tetragonal InGaP2(100) [zincblende (110)]/hexagonal InN(11-20) by r²SCAN+rVV10 with HSE06 band edges -> VBO (InGaP2 relative to InN) 0.52 eV, CBO (InGaP2 relative to InN) 1.61 eV